## Ni(dmap) adsorbed on Si-terminated NiSi2(111), dmap: 1-dimethylamino-2-propoxide
rev-vdW-DF2 results
shortest bond from adsorbate Ni to surface Si: 2.24 Å
shortest bond from adsorbate Ni to surface Ni: 2.60 Å
shortest bond from adsorbate O to surface Si: 1.67 Å
C-C bond length within the adsorbate: 1.53 Å
C-O bond length within the adsorbate: 1.43 Å
Ni-N bond length within the adsorbate: 2.08 Å

## Ti-doped tetragonal Hf0.5Zr0.5O2 (P42/nmc) with 12.5% of the cation sites substituted, relaxed lattice parameters and positions (zero stress), one Hf14Zr14Ti4O64 SQS, no configurational averaging
DFT (LDA) results
remark: the same calculation in r2SCAN+rVV10 missed its lab check; the tetragonal cell is distorted, and is tetragonal only on average
energy relative to the polar Pca21 phase: 28.6 meV per formula unit

## c-Si, C interstitial defect neighboring Pt on a lattice site, charge +1, spin 1/2, about Cs symmetry, nucleus: Si with 4 Si at 2.34 to 2.37 Å, 3.43 Å from the atom with the most spin, mean of 2 alike
DD-PBE0 on HSE06 geometries results
net spin on the atom (in its Voronoi cell): 0.029 electrons

## C substituting for Si at the coincidence interface of Si-terminated NiSi2(111) with Ti-terminated TiN(111), one solute atom per 0.88 nm², matched at 7:12 surface cells, rotated by 10.9°, TiN strained by -2.8% and -2.8%
DFT-PBEsol results
remark: the same calculation in r2SCAN missed its lab check; an idealized interface, with no sites tried inside the TiN; the conductor would break within itself first
Rice-Wang change in the work of separation per solute atom (negative if embrittling) (solute on the TiN fracture surface): -0.55 eV

## MoBr2(ads) → MoBr(ads) + Br(ads) on the Mo(321) surface
r2SCAN+rVV10//rev-vdW-DF2 results
remark: this method puts whole depositions too far uphill
reaction energy (each species adsorbed separately): -0.35 eV

## conversion of adsorbed CHCHC(C)O and adsorbed oxygen into adsorbed CCHC(C)O and adsorbed OH on Ru(10-15)
harmonic transition-state theory on RPBE//rev-vdW-DF2 results
log10 of the forward rate constant in s⁻¹ (200 °C, per site at unit coverages): 0.1
log10 of the forward rate constant in s⁻¹ (300 °C, per site at unit coverages): 2.4
log10 of the forward rate constant in s⁻¹ (400 °C, per site at unit coverages): 4.0
log10 of the backward rate constant in s⁻¹ (300 °C, per site at unit coverages): 1.5

## InGaZnO4 quenched into the amorphous state at 270 K ps⁻¹, Zn atom (bonded to 3 O; to 4 O without the defect; 2.54 Å from the defect) at an O vacancy holding one H (charge +1; as H on metal; the missing O was bonded to 1 In, 1 Ga and 2 Zn; nearest metals Ga at 1.9 Å, Zn at 2.4 Å, Zn at 2.5 Å, In at 2.8 Å and Ga at 3.3 Å)
DFT-r2SCAN results
remark: such values missed their lab check; a learned potential made the glass
quadrupole coupling C_Q of ⁶⁷Zn: 55.3 MHz
field-gradient asymmetry η: 0.45

## amorphous Ga-Zn mixed oxide with a molar Ga-to-Zn ratio of 1:5, O atom (bonded to 4 Zn; 3.02 Å from the defect) at interstitial H (charge -1; as H on metal; nearest metals Zn at 1.6 Å, Zn at 1.7 Å, Zn at 2.2 Å, Zn at 2.8 Å and Zn at 3.2 Å)
DFT-r2SCAN results
remark: such values missed their lab check; a learned potential made the glass; usually not the lowest form at this charge; includes a lasting rearrangement of the glass
quadrupole coupling C_Q of ¹⁷O: 3.95 MHz
field-gradient asymmetry η: 0.33